Calculated properties

When Ru replacing Cu at the Σ5 [001](310) symmetrical tilt boundary of fcc Cu (1 Ru atom per 0.20 nm² of GB, loaded normal to the GB at 0 K, lateral dimensions fixed, 40-site bicrystal, minimum width 3.6 Å, GB spacing 12 Å, strain relative to the clean bicrystal length, tension positive) is calculated with r²SCAN (remark: not fully relaxed), the normal stress (at 21% strain) is 12.0 GPa and the normal stress (at 24% strain) is 11.6 GPa.